## SiO2 etching by aqueous OH⁻ plus N(CH3)4⁺ (cluster SiF3-OSi(OH)3, Si-O bond broken), associative reaction path, 1 M etchant as a preformed complex, 3 added explicit waters
ωB97M-V/SMD//B3LYP-D4 results
remark: this method missed its lab check
electronic energy of the reactant complex relative to the separated reactants: -106.3 kJ/mol
electronic energy of the first transition state relative to the separated reactants (Si-O forms and H transfer): -104.9 kJ/mol
electronic energy of the first intermediate relative to the separated reactants (adduct): -182.0 kJ/mol
electronic energy of the second transition state relative to the separated reactants (Si-O forms): -145.6 kJ/mol
electronic energy of the second intermediate relative to the separated reactants (adduct): -160.0 kJ/mol
electronic energy of the third transition state relative to the separated reactants (3 H transfers): -113.0 kJ/mol

## interstitially C-doped Σ3 (111)[1-10] symmetric tilt GB in bcc W, 1 C per 0.17 nm² of GB, tension ⊥ GB, 0 K, fixed lateral cell, 30-site bicrystal, min. lateral size 4.5 Å, GB–GB distance 14 Å
GGA-PBEsol results
remark: not checked against measurements; a rearranged structure's, as it gave way in part first, so it may depend much on the loading steps; usually a few % past an instability
ideal tensile strength (the highest normal stress): 49.2 GPa

## gas-phase ion-pair formation e⁻ + GaH2(SMe) → GaH2⁺ + SMe⁻ + e⁻
CCSD(T)//ωB97X-D3(BJ) results
remark: not checked against measurements
thermochemical threshold energy at 0 K: 8.78 eV

## clean RuAl(110), F atom (bonded to Al of the surface) of reacted SF4 (split into FS (on Ru), F (on Al) and 2 × F (on Al and Ru)), adsorption density 1.00 nm⁻²
PBEsol ΔSCF on r2SCAN+rVV10 geometries results
remark: not checked against measurements; other products may be lower
core-level F 1s binding-energy shift (relative to F bonded to S in gaseous SF4, the mean over its unlike such atoms, after adding the adsorbate-free surface's work function): -5.02 eV

## silanol-terminated SiO2 (α-cristobalite, (101) face) with 4.9 single ≡Si–OH sites per nm², C atom (bonded to 3 H and C) of intact adsorbed AlH3(NEtMe2), adsorption density 0.61 nm⁻²
r2SCAN ΔSCF on r2SCAN+rVV10 geometries results
remark: not checked against measurements
core-level C 1s binding-energy shift (relative to C bonded to 3 H and C in gaseous AlH3(NEtMe2)): -0.61 eV
initial-state part of the C 1s shift (relative to C bonded to 3 H and C in gaseous AlH3(NEtMe2)): 0.11 eV
final-state (screening) part of the C 1s shift (relative to C bonded to 3 H and C in gaseous AlH3(NEtMe2)): -0.72 eV

## [Ti(C6H4O2)2(H2O)2](aq), octahedral, singlet, ligand bound by 4 phenolic O; ligand, in any protonation state: catecholate
B3LYP-D4/C-PCM with 12 explicit outer waters results
mean bond length from Ti to the ligand's phenolic O: 1.941 Å
mean bond length from Ti to water: 2.059 Å
number of hydrogen bonds donated to the outer waters: 4
number of hydrogen bonds accepted from the outer waters: 4

## amorphous HfO2 with 6.7 OH per nm², reaction O-H* + HfCp(NMe2)3 → O-Hf(C5H5)(NMe2)2* + HNMe2 (HfCp(NMe2)3 = (cyclopentadienyl)tris(dimethylamido)hafnium) at a full inhibitor layer of bis(dimethylamino)dimethylsilane (bound by SiMe2(NMe2)2 + H* → SiC4H12N* + C2H7N; 1.7 per nm²), 1.19 nm² cell
rev-vdW-DF2//r2SCAN+rVV10 results
remark: not checked against measurements; a product has no bond to the surface, and might desorb; a surface atom is drawn up, over an unknown barrier; one patch of a glass that a learned potential made
reaction energy (from the separated reactants to the adsorbed products): 0.27 eV
reaction energy (from the separated reactants to the separated products): 0.45 eV

## aqueous In-O scission with F⁻ as the etching species (In(OH)F(H2O)-OIn(OH)2(H2O) cluster for In2O3), 3 additional explicit water molecules, 1 M etchant, pathway in which the metal first binds the incoming group
ωB97M-V/SMD//B3LYP-D4 results
remark: this method missed its lab check; in ωB97M-V/SMD it lies below a neighboring minimum, so is no barrier from that side; includes the metal's uptake of water; the metal may hold too few waters; forms with a further bridge, which can be much lower, were left out
Gibbs energy of the second transition state relative to the separated reactants (In-O breaks, 25 °C): -17.4 kJ/mol

## adsorbed Au atom (Au_ad) on free-standing monolayer 1T-SnSe2
HSE results
remark: such sites, shapes and spins missed their lab check
height of the Au atom above the sheet's outer atomic plane (charge 0): 0.20 Å
Bader charge of the Au atom (charge 0): -0.11 e
net spin moment (charge -1): 0.0 μB
distance from the Au atom to its nearest neighbour, Se (charge -1): 2.52 Å
height of the Au atom above the sheet's outer atomic plane (charge -1): 0.22 Å
Bader charge of the Au atom (charge -1): -0.12 e

## gaseous Nb(NtBu)F, name: (tert-butylimido)fluoroniobium
r2SCAN-D4//ωB97X-D3(BJ) results
remark: not checked against measurements; a ground state's spin is unsure
adiabatic electron affinity: 1.19 eV
anion vertical detachment energy: 1.52 eV

## 3C-SiC (space group F-43m), Ca on Si's site, charge -1, 1 unpaired electron, no free-carrier scattering, 1e20 defects/cm³
HSE06 (partly with r2SCAN force constants) + T-matrix and Boltzmann transport results
remark: the same calculation in r2SCAN missed its lab check on dopants that give free carriers; the defect's scattering is probably a little low; leaves out scattering by the defect's spin or reorientation; from a small supercell, whose images affect the defect strongly
mean phonon-defect scattering rate from the force-constant change alone (2 THz): 0.52 ns⁻¹
mean phonon-defect scattering rate from the force-constant change alone (3 THz): 3.4 ns⁻¹
mean phonon-defect scattering rate from the force-constant change alone (4 THz): 22 ns⁻¹
mean phonon-defect scattering rate from the force-constant change alone (6 THz): 270 ns⁻¹
mean phonon-defect scattering rate from the force-constant change alone (8 THz): 140 ns⁻¹
mean phonon-defect scattering rate from the force-constant change alone (12 THz): 65 ns⁻¹

## gas-phase ion-pair formation e⁻ + TeMe(NHMe) → TeMe⁻ + NHMe⁺ (rearranged) + e⁻
CCSD(T)//ωB97X-D3(BJ) results
remark: not checked against measurements
thermochemical threshold energy at 0 K: 6.26 eV

## bilayer of WSSe (Se-W-S from the bottom) on MoSe2 sliding from AbA BaB to AbA CbC stacking, site order bottom to top, uppercase = anion, coherently strained layers
LDA results
remark: not checked against measurements; the LDA lacks long-range dispersion
interlayer binding energy (in AbA BaB stacking): 13.61 meV/Å²

## N on O's site in amorphous InGaZnO4, at an O site originally bonded to Ga at 1.82 Å, Zn at 2.01 Å, In at 2.11 Å
DD-PBE0 results
remark: a learned potential made the glass; not checked against measurements, and a related check on crystals missed; a single hole may be bound too weakly; one site in one model
effective correlation energy U: -0.54 eV

## MnP-type NiSi(010) / CsCl-type RhAl(110) junction, layers listed bottom to top, 4:9 commensurate supercell, up to 2.1% strain, close-packed directions misaligned by 9° between successive crystals
PBEsol + Landauer transport results
remark: the same calculation in r2SCAN missed its lab check on sharp joins of pure metals; an idealized interface
specific resistance: 2.39 fΩ m²
mean electron reflection probability (incident from the lower NiSi): 60.7 %
mean electron reflection probability (incident from the upper RhAl): 45.5 %
Landauer conductance per area: 0.2218 ×10¹⁵ S/m²

## As dangling bond (back-bonded to two Ga) near the Al2O3/As-terminated GaAs(001) interface, 0.7 Å into the GaAs from interface 1, the upper As-terminated (001) face of GaAs against Al2O3, total charge 0, reaction: As-H → bare As + H in a nearby bond
HISS + transition-state theory with a kT/h prefactor results
remark: one path at one site in one model; the bonds that change differ from those named; not checked against measurements
log10 of the zero-point-corrected forward rate per second (at 125 °C): -9.2
log10 of the zero-point-corrected forward rate per second (at 400 °C): 0.1
log10 of the zero-point-corrected reverse rate per second (at 125 °C): 5.2
log10 of the zero-point-corrected reverse rate per second (at 400 °C): 8.6